HSE06 gives LaYBi (P4/nmm) a volume per atom of 33 A^3/atom.

WC predicts that KLiO (P4/nmm) has a calculated bandgap of 3.3 eV.